{"compound": "CuAl2O4 spinel", "system": "keeping the CuCr2O4 lattice", "method": "GGA-PBEsol", "remark": "doubtful", "density of states N(E) averaged over approximately E_F ± 0.4 eV [states/eV per atom]": 0.461, "spin polarisation near the Fermi level [%]": -75.94, "largest atomic spin magnetic moment [μ_B]": 0.624}